{"formula": "CsCe₂Br₇", "sg": "Pnma", "xc": "r2SCAN+U", "mean Bader charge (Cs) [e]": 0.88, "mean Bader charge (Ce) [e]": 2.00, "mean Bader charge (Br) [e]": -0.70}
{"formula": "InCrS2", "sg": "Cm", "xc": "DFT (r2SCAN)", "energy above hull [meV/atom]": 32, "cohesive energy [eV/atom]": 3.75, "density [g/cm³]": 4.43}
{"formula": "Ag7Au2", "sg": "P-31m", "xc": "DFT (r2SCAN)", "colour CIELAB (L*)": 97, "colour CIELAB (a*)": -6, "colour CIELAB (b*)": 16, "colour CIELAB (C*)": 17}
{"formula": "Ce₂NpO₆", "sg": "P-3m1", "xc": "r2SCAN+U", "magnetisation [T]": 0.29}